Q: What does PBEsol give for a (11-20)-oriented CrCuSe<sub>2</sub> surface (R3m) (5.5 Å slab)?
A: The WF is 4.96 eV.